Computed values

tetragonal Co2HfP2 (I4/mmm, no. 139) / r²SCAN / highest spin moment in any atom-centred sphere: 0.76 Bohr magnetons
orthorhombic Ga2RhSr (Pnma, no. 62) / r²SCAN / average volume per atom: 20.1 Å³/atom
tetragonal SnY4Te3 (I4/mmm, no. 139) / r2SCAN+rVV10 / distance between the nearest yttrium and tin atoms: 3.00 Å / distance between the nearest yttrium and tellurium atoms: 3.08 Å
hexagonal TiAlLa3S7 (P63, no. 173) / r²SCAN / per-atom electron population of the occupied S(3p) states: 4.7 / S 3p-band center vs. VBM (occupied states): -3.75 eV
tetragonal Bi2Au2Ba (I4/mmm, no. 139) / r2SCAN+rVV10 / plasma frequency: 5.57 eV / square root of the mean-square Fermi velocity: 8.82 ×10⁵ m/s / ρ0 × λ: 15.7 ×10⁻¹⁶ Ω m² / min. plasma freq.: 2.00 eV / largest principal plasma frequency: 6.68 eV / ρ0λ along the best axis: 11.4 ×10⁻¹⁶ Ω m²
AgSn (P21/m) / r²SCAN / EFG Vzz (Ag): 1.56 ×10²¹ V/m² / electric field gradient asymmetry η at the silver nucleus: 0.73 / EFG Vzz (Sn): -9.24 ×10²¹ V/m² / electric field gradient asymmetry η at the tin nucleus: 0.05
tetragonal AlAg4 (I4/m, no. 87) / r²SCAN / average interband ε₂ between 800 and 2500 nm: 21
KBaPuBr6 (P42nm) / r2SCAN+U / average partial charge on potassium by Bader partitioning: 0.86 e / average partial charge on barium by Bader partitioning: 1.60 e / average partial charge on plutonium by Bader partitioning: 1.98 e / average partial charge on bromine by Bader partitioning: -0.74 e